Computed values

[PBEsol ΔSCF on r2SCAN+rVV10 geometries] clean Cu(100), surface Cu atom (bonded to 8 Cu, and to O of the adsorbate; 0.1 Å above the adsorbate-free surface's top heavy atom; one of 4 alike) beside reacted N2O (split into N2 (on Cu) and O (on Cu)), adsorption density 0.99 nm⁻² (remark: other products may be lower): Cu 2p3/2 core-level binding energy (CLBE, Fermi-level reference, aligned to one measured peak) = 932.36 eV, copper 2p3/2 core-electron binding energy shift (ΔCEBE) from the same level in the substrate = -0.45 eV